According to hybrid DFT (HSE06), O on As's site next to a vacancy of Al in zinc-blende AlAs (space group F-43m) (remark: another spin is within 0.1 eV) has a M_tot (q = 0) of 2 Bohr magnetons.
According to DFT (r2SCAN), the (112) surface of V2W5 (space group C2/m) (ending in V2W5 over V2W5) has an isotropic part of the surface stress tensor (positive for tension) of 4.6 N/m.
According to r²SCAN with HSE06 band edges, interstitial Co in MgCoBO4 (space group Pnma) (in the growth that favours it most) has a formation energy for E_F in the middle of the band gap of 4.32 eV.
According to DD-RSH-CAM, interstitial V in ScVO4 (space group Cmcm) has a trap level E_t − E_v (-/0) of 3.77 eV and a trap depth E_c − E_t (-/0) of 2.49 eV.
According to DFT (r2SCAN), the complex formed by an O-site vacancy and a H interstitial in zinc(II) oxide (remark: the atom fills the vacancy) has a trap level E_t − E_v (+/3+) of -0.06 eV.
According to r²SCAN+rVV10, ordered Bi2Se0.5S2.5(11-2) (space group No. 12) (Bi2S2 termination above SeS, from the bulk band edges) has an IP of 5.16 eV.
At the DFT (r2SCAN) level, ordered Ge0.5Si0.5O2(0001) (space group No. 152) (O termination above Si, from the bulk band edges) shows a CBM depth below vacuum of 3.78 eV.
At the r²SCAN+rVV10 with HSE06 band edges level, a substitutional Li impurity at the Cd site in ordered Cd0.25Zn0.75Se (space group No. 115) shows a trap level E_t − E_v (-/0) of 0.10 eV and a trap depth E_c − E_t (-/0) of 2.01 eV.
According to DFT (r2SCAN), semi-Heusler copper manganese antimonide(111) (Sb termination above Cu) has a WF of 5.11 eV.
According to DFT (r2SCAN), CaCu2Al5(100) (space group No. 71) (CaCu2Al5 termination above CaCu2Al5) has a WF of 4.30 eV.
At the hybrid DFT (HSE06) level, Hf3SnO8(001) (space group No. 3) (2 O termination above HfSn, from the bulk band edges) shows an IP of 8.38 eV.
According to DFT (r2SCAN), a neutral La vacancy in LaGdHf2O7 (space group Imma) (La-rich) has an energy of formation of 12.73 eV.